First-principles data

Crystal, Space group, Case, Functional, Quadrupole coupling eQVzz/h of ⁶⁹Ga [MHz], Field-gradient asymmetry η, Net spin on the atom (in its Voronoi cell) [electrons], Net s spin on the atom (in its PAW sphere) [electrons], Net p spin on the atom (in its PAW sphere) [electrons], Net d spin on the atom (in its PAW sphere) [electrons]
wurtzite GaN, P63mc, "B on Ga's site next to interstitial N, charge 0, spin 1/2, about Cs symmetry, nucleus: Ga with 4 N at 1.91 to 2.01 Å, 2.41 Å from the atom with the most spin, mean of 2 alike", DFT-HSE06, 34.5, 0.34, 0.017, 0.003, 0.005, 0.009